formula; system; functional; quadrupole coupling eQVzz/h of ⁶⁹Ga [MHz]; field-gradient asymmetry η; net spin on the atom (in its Voronoi cell) [electrons]; net s spin on the atom (in its PAW sphere) [electrons]; net p spin on the atom (in its PAW sphere) [electrons]; net d spin on the atom (in its PAW sphere) [electrons]
GaN; complex formed by a Mn-for-Ga substitution and the F interstitial, charge -1, spin 2, about Cs symmetry, nucleus: Ga with 4 N at 1.94 to 1.95 Å, 3.19 Å from the atom with the most spin, mean of 2 alike; HSE06; 2.30; 0.75; 0.008; 0.004; 0.005; 0.001